bare W(100), one impact of a neutral 8 eV He atom, incident along the normal, on a line that passes 1.19 Å from W at the top and 1.11 Å from W 1.5 Å below the top, slab at 0 K
functional: r2SCAN molecular dynamics
remark: one trajectory, not a mean
greatest depth of the He (below the host's highest atom, negative above it): -0.02 Å
closest approach of the projectile to any W atom: 1.43 Å
greatest recoil energy of any of the slab's W atoms: 0.13 eV